Computed values

At the PBEsol on HSE06 geometries level, interstitial ruthenium (Ru_i) in elemental silicon-I (charge +1, spin 1/2, about D2d symmetry, nucleus: Si with 4 Si at 2.35 to 2.37 Å, 4.51 Å from the atom with the most spin, mean of 8 alike) (remark: the isotropic part lacks core polarization) shows a ²⁹Si Fermi contact term of -4.61 MHz and a ²⁹Si anisotropic HFCC A_aniso (A∥ = A_iso + 2A_aniso) of -0.49 MHz.